DFT results

The (0001) surface of ZrCoSn (P-62m) (ending in Co2Sn3 over Zr3Co) was studied in r2SCAN, where its work function equals 4.52 eV.

Within r2SCAN, a dilute Ga solute in Ni4GeSi3 (P21/m) (remark: it replaces Ge; with a chemical potential of 0.0 eV for the replaced atom) is found to have a solution energy relative to the elemental solute of -0.32 eV.